Simulation summary

[MS1] Zr2PtGa2 (P4/mbm), neutral Pt vacancy, 30-atom cell: DOS within ~0.4 eV of EF = 0.478 states/eV per atom
[PBEsol] Ti4InBiN2 (P-6m2), B substituting for N, 1 in 8: DOS within ~0.4 eV of EF = 0.631 states/eV per atom
[r2SCAN] tetragonal Ga4IrZn (I4/mcm, #140), neutral Zn-on-Ga antisite defect, 24-atom supercell: DOS within ~0.4 eV of EF = 0.400 states/eV per atom
[r2SCAN+SOC] cubic InPtZr6 (Pm-3, #200): DOS within ~0.4 eV of EF = 0.971 states/eV per atom